## ordered Hf0.5Zr0.25Ti0.25O2 in Pmm2, -1.5% uniaxial strain along [100]
GGA-PBE results
first-shell Hf bond distance (max.): 2.167 angstrom
average Poisson strain: 0.523 %

## GaAlSb2 in P-4m2, on the lattice of GaAlBi2
GGA-PBE results
remark: doubtful
elastic stiffness constant C44: 25.32 GPa
ν_VRH: 0.185
longitudinal sound velocity v_l (polycrystalline): 3.692 km/s
polycrystalline transverse sound velocity: 2.296 km/s
Debye characteristic temperature from elastic data: 233.8 K